a free-standing (0001) film of 2 cation layers cut from wurtzite (P63mc) AlN, 2×2 cell, with 3 × (F⁻ added on the positive face and H⁺ added on the negative face) per 33 Å² cell by r²SCAN+rVV10 (remark: not checked against measurements) => average bond length of 3-fold coordinated N at the negative polar surface 1.81 Å, mean QTAIM charge of N coordinated by 3 cations at the negative-polarization surface -2.36 e, avg. NH–cation bond length (CN 3, negative polar face) 1.91 Å, mean q_Bader of NH bound to 3 cations (P− surface) -1.63 e
RuCl₂(CO)₃* + AlH₂* → RuCl(CO)₃* + AlH₂Cl* step on the (100) surface of RuAl with Al termination by harmonic transition-state theory on rev-vdW-DF2 (remark: this method missed its lab check on barriers; only an estimate, as no saddle converged) => base-10 logarithm of the per-site forward rate constant in s⁻¹ at 200 °C and unit coverages 6.1, base-10 logarithm of the per-site forward rate constant in s⁻¹ at 300 °C and unit coverages 7.4, base-10 logarithm of the per-site forward rate constant in s⁻¹ at 400 °C and unit coverages 8.2, log10 of the site-normalized backward rate constant in s⁻¹ at unit coverages, 300 °C -0.3
gaseous AlCl2(OH)⁺, doublet, cation of: dichloro(hydroxo)aluminium by ωB97X-D3(BJ) => Hirshfeld partial charge on aluminum 0.82 e, charge on each chlorine atom by Hirshfeld partitioning 0.16 e, net Hirshfeld charge of the hydroxide ligand -0.12 e, unpaired spin population on aluminum from Hirshfeld analysis 0.01, Hirshfeld spin population on each Cl atom 0.50, integrated spin density on the OH ligand (Hirshfeld partitioning) 0.00
GaN (P63mc), Ni on Ga's site at the threading screw (c-type) dislocation, Burgers vector [0001], line along [0001], lowest core structure found, one defect per 10.4 Å of line by r2SCAN (remark: this method missed its lab check in Si) => defect–dislocation interaction energy, attraction counted as positive, Fermi energy 1.02 eV above the valence band edge 2.77 eV, defect–dislocation interaction energy, attraction counted as positive, Fermi energy 2.25 eV above the valence band edge 2.01 eV
polar orthorhombic HfO₂ (space group 29) with cation-site Y at 6.25% and compensating O vacancies on 1.56% of the O sublattice, one Hf₃₀Y₂O₆₃ quasi-random supercell as a single-domain (111) film, equibiaxial strain of -2%, Voigt axes set with 1 on the long axis and 3 on the polarization vector counted from the fluorite structure by LDA (remark: not checked against measurements) => C44 91 GPa, C55 95 GPa, C66 135 GPa
amorphous In-Zn oxide (In:Zn = 1:2), Zn atom (bonded to 4 O; 3.43 Å from the defect) at interstitial H (charge -1; as a hydroxyl; nearest metals Zn at 2.5 Å, Zn at 2.5 Å, Zn at 2.6 Å, Zn at 2.6 Å and In at 2.7 Å) by r2SCAN (remark: such values missed their lab check; a learned potential made the glass; it may ionize in a larger cell; metals trap two of the electrons, and in HSE06 such forms are almost never as stable as charge +1) => C_Q(⁶⁷Zn) 31.2 MHz, η (EFG) 0.39
free-standing (1̄11) slab of monoclinic (P21/c) Hf₀.₅Zr₀.₅O₂ with 5 cation layers, alternating Hf/Zr layers, 4 substitution(s) of 2 F for one O per 44 Å² cell on each side by r²SCAN+rVV10 (remark: not checked against measurements) => E_surf (mean of both faces, relative to the crystal and free HF and H2O at 0 K) -1.06 J m-2, total energy referenced to the monoclinic (P21/c) bulk crystal and isolated HF and H₂O at T = 0 K -292.1 meV per cation, reaction energy relative to the bare film per O replaced by 2 F, consuming HF and releasing H₂O (negative if favorable) -1.710 eV, magnitude of the vacuum-level offset between the two faces 0.05 eV, ionisation potential shift relative to the clean slab (measured from the bulk valence band maximum, averaged over the two faces) 2.68 eV
clean monoclinic ZrO₂(1̄11) surface, intact adsorbed pyridine, adsorption density 0.75 nm⁻² by r²SCAN on r²SCAN+rVV10 geometries => adsorbate-induced VL shift vs. the surface before adsorption -1.04 eV